Simulation summary

When Pb2FeTaO6 (lead iron tantalate) (space group Pmm2) is calculated with LDA+U (remark: not the ground state), the calculated band gap is 0.9 eV. When Nb6GaGe (space group Pm-3) is calculated with WC, the calculated band gap is 0.0 eV.